Computed values

formula & symmetry & method & magnetization M [μ_B/atom] \\
\hline
V3GeH2 & Ama2 & r2SCAN meta-GGA & 0.0 \\